{"compound": "a-SiO₂ slab with 4.1 surface OH per nm²", "system": "reaction O-H* + CoCp2 → O-Co(C5H5)* + CpH (CoCp2 = bis(cyclopentadienyl)cobalt) at a full inhibitor layer of acetic acid (bound by AcOH + OH* → C2H3O2* + H2O; 3.4 per nm²), less one molecule per cell,, cell footprint 1.45 nm², gas pressure set to 10 Pa", "method": "transition-state theory on r2SCAN+rVV10", "remark": "not checked against measurements; its electronic state is in doubt; one patch of a glass that a learned potential made; the slab has a lower form; with estimated vibrations", "base-10 logarithm of the per-site net rate in s⁻¹ at 150 °C, assuming no competing reactions": -12.8, "base-10 logarithm of the per-site net rate in s⁻¹ at 250 °C, assuming no competing reactions": -10.5, "base-10 logarithm of the per-site net rate in s⁻¹ at 350 °C, assuming no competing reactions": -9.0}